{"compound": "AgInCuSn", "space_group": "Pm", "system": "+2.4% biaxial strain in the (001) plane, other dimensions held", "method": "DFT-PBEsol", "mean distance to the nearest neighbour [Å]": 2.735, "shortest distance from In to its first shell of neighbours [Å]": 2.706, "longest distance from In to its first shell of neighbours [Å]": 3.254}
{"compound": "Mo4S7Se", "space_group": "Pm", "system": "under uniaxial strain of +2.25% in the [010] direction, other dimensions fixed", "method": "PBE+D3(BJ)", "mean distance to the nearest neighbour [Å]": 2.407, "shortest distance from Se to its first shell of neighbours [Å]": 2.521, "longest distance from Se to its first shell of neighbours [Å]": 2.531}